{"compound": "PbSrTi2O6", "space_group": "P4mm, tetragonal", "system": "+3% [110] uniaxial strain, lateral dimensions fixed", "method": "WC", "average electron effective mass [m₀]": 0.64}
{"compound": "RbMg4ScAs4", "space_group": "P2/m", "method": "DFT (LDA)", "average electron effective mass [m₀]": 0.39}
{"compound": "Ga4P3As", "space_group": "Cm", "system": "-1.5% uniaxial strain along [010]", "method": "revPBE+D3(BJ)", "remark": "doubtful", "average electron effective mass [m₀]": 0.10}
{"compound": "NaHHf2O5", "space_group": "Cm, monoclinic", "method": "SCAN", "average electron effective mass [m₀]": 0.62}